DFT results

Within r2SCAN+rVV10 with HSE06 band edges, the C(As) defect in K3Al2As3 in No. 11 (site 2e, (x, y, z) = (0.31, 0.25, 0.47), μ limit with the lowest defect E_form) (remark: further charges may be stable) is found to have an energy of defect formation with the Fermi level at the gap centre of 0.93 eV.

Within r2SCAN with HSE06 band edges, the H(i) defect in ordered Cd0.2Zn0.8Se in No. 160 is found to have a trap level Et − Ev (+1/-1) of 1.32 eV and a trap depth Ec − Et (+1/-1) of 0.58 eV.